DFT results

When CsCl-type PdMn (biaxial ε∥ = -1%, (111) plane) is calculated with MS1 (remark: not the ground state), the magnetic moment is 2.3 μB per atom.